Simulation summary

Calculations on Ru in an interstitial position (Ru_i) in B1 lead selenide with r2SCAN+rVV10 yield a nearest-neighbor Ru-Se distance (charge state 0) of 2.48 angstrom. With DFT (r2SCAN), we obtain for Ru incorporated on the Mg sublattice (Ru_Mg) in ordered Mg0.25Zn0.75Se (#215) (ordered phase of the alloy) a nearest-neighbor Ru-Se distance (charge state +2) of 2.39 angstrom, a displacement of Ru from the lattice site in charge state +2 of 0.02 angstrom, a nearest-neighbor Ru-Se distance (charge state +1) of 2.41 angstrom, a displacement of Ru from the lattice site in charge state +1 of 0.12 angstrom, a nearest-neighbor Ru-Se distance (charge state -1) of 2.54 angstrom and a displacement of Ru from the lattice site in charge state -1 of 0.01 angstrom.